When a C atom (bonded to H and 2 C) of intact adsorbed 2,2,6,6-tetramethyl-3,5-heptanedione (enol) on hydroxyl-covered monoclinic HfO2(-111) with OH densities of 2.3 nm⁻² (terminal) and 2.3 nm⁻² (bridging) (adsorption density 0.57 nm⁻²) is calculated with PBEsol ΔSCF on r²SCAN+rVV10 geometries (remark: not checked against measurements; at best metastable, as a reacted form is lower), the core-level C 1s binding-energy shift (relative to C bonded to H and 2 C in gaseous Hthd) is 0.15 eV.